DFT results

Q: What does r2SCAN shifted to the HSE06 gap give for GaSc3O6 (space group R-3, No. 148)?
A: The RI at 589 nm (polarization ⊥ c) is 1.99 and the refractive index along the c axis at 589 nm is 1.98.

Task: estimate the r2SCAN shifted to the HSE06 gap + SOC result for AcBiOS2 (space group P4/nmm).
Answer: RI at 589 nm (polarization ⊥ c) 4.11 and refractive index along the c axis at 589 nm 3.05

Q: What does r2SCAN shifted to the HSE06 gap give for Cr2VS4 (space group C2/m)?
A: The refractive index at 22° from [001] at a wavelength of 589 nm is 3.83, the principal refractive index at 589 nm (22° from b) is 4.13 and the principal refractive index at 589 nm (axis close to the bc-plane normal) is 4.52.

Task: estimate the r2SCAN+U shifted to the HSE06 gap result for CoMn5P6O24 (space group P1, No. 1).
Answer: principal refractive index at 589 nm (28° from b) 2.20, refractive index at 17° from [001] at a wavelength of 589 nm 2.35 and principal refractive index at 589 nm (34° from a) 2.45

Q: What does r2SCAN+U+rVV10 shifted to the HSE06 gap give for RbFeBr4 (space group P21/m)?
A: The refractive index at 40° from [001] at a wavelength of 589 nm is 1.87, the refractive index along the b axis at 589 nm is 1.88 and the principal refractive index at 589 nm (50° from a) is 1.90.

Q: What does r2SCAN+U+rVV10 shifted to the HSE06 gap give for Sn2TiCsCl8 (space group P-1, No. 2)?
A: The principal refractive index at 589 nm (47° from a) is 1.93, the refractive index at 41° from [001] at a wavelength of 589 nm is 1.96 and the principal refractive index at 589 nm (48° from b) is 2.07.

Task: estimate the r2SCAN shifted to the HSE06 gap + SOC result for Bi2PdNaCs (space group Cmcm, No. 63).
Answer: refractive index for 589 nm light polarised parallel to the a-axis 3.14, refractive index along the b axis at 589 nm 2.38 and refractive index along the c axis at 589 nm 2.82

Task: estimate the r2SCAN+U shifted to the HSE06 gap result for CoTmO3 (space group Pnma, No. 62).
Answer: refractive index for 589 nm light polarised parallel to the a-axis 2.48, refractive index along the b axis at 589 nm 2.42 and refractive index along the c axis at 589 nm 2.42

Task: estimate the r2SCAN shifted to the HSE06 gap result for ZnCaSrP2 (space group Cmc2_1, No. 36).
Answer: refractive index for 589 nm light polarised parallel to the a-axis 3.28, refractive index along the b axis at 589 nm 3.35 and refractive index along the c axis at 589 nm 3.24

Q: What does r2SCAN+rVV10 shifted to the HSE06 gap give for ZnCa2BaSe4 (space group Cmcm, No. 63)?
A: The refractive index for 589 nm light polarised parallel to the a-axis is 2.46, the refractive index along the b axis at 589 nm is 2.44 and the refractive index along the c axis at 589 nm is 2.42.

Task: estimate the r2SCAN+rVV10 shifted to the HSE06 gap result for SnHgTlKTe4 (space group I222, No. 23).
Answer: refractive index for 589 nm light polarised parallel to the a-axis 4.76, refractive index along the b axis at 589 nm 3.23 and refractive index along the c axis at 589 nm 3.70

Q: What does r2SCAN shifted to the HSE06 gap give for AgAsOF4 (space group P21/c)?
A: The principal refractive index at 589 nm (36° from a) is 1.61, the refractive index along the b axis at 589 nm is 1.63 and the refractive index at 24° from [001] at a wavelength of 589 nm is 1.63.